Simulation summary

Task: estimate the PET-OMat-S (machine-learned potential) result for the (0001) surface of beta-germanium nitride (film thickness 6.2 Å).
Answer: surface energy 1.88 J/m²

Task: estimate the r²SCAN+D4 result for a 2D form of Tl2O (thallium(I) oxide) (space group No. 166) (layer count 2).
Answer: ionization potential 4.93 eV

Task: estimate the LDA result for the (010) surface of MoW2Ta (space group No. 35) (film thickness 9.0 Å) (remark: doubtful: it includes the strain energy of another functional's geometry).
Answer: surface energy 3.35 J/m²

Q: What does WC give for the (110) surface of double perovskite BYNO (film thickness 8.9 Å) (remark: doubtful: it includes the strain energy of another functional's geometry)?
A: The surface energy is 1.40 J/m².

Q: What does PET-MAD-S 1.6 (machine-learned potential) give for the (001) surface of rock salt yttrium nitride (film thickness 7.4 Å)?
A: The surface energy is 1.17 J/m².

Q: What does r²SCAN give for the (100) surface of Zn3CdMgSe5 (space group No. 44) (film thickness 4.1 Å)?
A: The ionization potential is 5.99 eV.

Q: What does HSE06@PBE give for a neutral missing oxygen atom (4-fold site) in boehmite (HAlO2) (space group No. 36) (32-atom supercell at +0.8% (010) epitaxial strain)?
A: The computed widest gap near the Fermi level is 4.444 eV and the computed gap between filled and empty levels is 4.444 eV.

Task: estimate the PBE+D3(BJ) result for SnHfSe2Te2 (space group No. 6).
Answer: density of states within about 0.2 eV of the Fermi level 0.274 states/eV per atom

Task: estimate the GGA-PBE result for the (11-20) surface of PbSnSe2 (space group R-3m) (6.4 Å film).
Answer: work function 4.06 eV

Q: What does r²SCAN give for the (11-20) surface of Nb3TiC2N2 (space group No. 187) (film thickness 7.6 Å)?
A: The computed band gap is 0.00 eV.

Q: What does GGA-PBE give for the (110) surface of MgSnP2 (space group I-42d) (4.2 Å film)?
A: The surface energy is 0.56 J/m².

Task: estimate the LDA result for Ga2Al2MgCdO8 (space group No. 44).
Answer: energy of mixing from CdMgGa4O8 and CdMgAl4O8 in the F-43m structure 4.711 meV/atom

Q: What does r²SCAN give for the (010) surface of ZrGeO4 (zirconium germanate) (space group No. 65) (film thickness 16.9 Å)?
A: The electron affinity is 5.87 eV.

Task: estimate the GGA-PBEsol result for a neutral H interstitial in ZnGa2S2Se2 (space group Cmm2) (28-atom cell).
Answer: computed widest gap near the Fermi level 1.451 eV and computed gap between filled and empty levels 0.000 eV

Task: estimate the r²SCAN+rVV10 result for 1T-chromium ditelluride.
Answer: density of states within about 0.2 eV of the Fermi level 0.450 states/eV per atom, mean Fermi velocity 6.023 10⁵ m/s, spin polarisation near the Fermi level 27.43 % and largest spin moment on one atom 3.015 μB

Task: estimate the GGA-PBE result for a 2D form of Ga2SeS (space group No. 160) (layer count 2) (remark: doubtful).
Answer: mean electron mass 0.18 electron masses

Task: estimate the GGA-PBEsol result for a sheet of SnGe5S3Se3.
Answer: energy of mixing from Sn2SSe and Ge2SSe as such sheets -2.215 meV/atom

Task: estimate the optB88-vdW result for NiSi2 (nickel disilicide) (space group No. 225).
Answer: density of states within about 0.4 eV of the Fermi level 0.280 states/eV per atom

Q: What does GGA-PBEsol give for the (010) surface of SrSiN2 (space group No. 14) (film thickness 7.3 Å)?
A: The electron affinity is 1.73 eV.

Q: What does PBE+D3 give for a 2D form of InSbSe2Te?
A: The computed widest gap near the Fermi level is 0.668 eV and the computed gap between filled and empty levels is 0.668 eV.

Q: What does vdW-DF2 give for a 2D form of r-boron nitride (space group No. 160) (layer count 1)?
A: The hole mass (harmonic mean over directions) is 0.695 m_e.

Q: What does LAK give for a neutral missing tin atom (site 3 of 3) in SnSiGe2 (space group No. 1) (relative to the pure elements, supercell of 24 atoms) (remark: doubtful: it includes the strain energy of another functional's geometry)?
A: The defect formation energy is 2.61 eV.

Q: What does PET-OMat-S (machine-learned potential) give for InGaScAl3N6 (space group Cm)?
A: The volume is 12.2 Å³ per atom.

Q: What does revPBE+D3(BJ) give for the (100) surface of GaAl4P5 (space group I-4m2) (3.9 Å film)?
A: The computed smallest direct gap is 2.352 eV.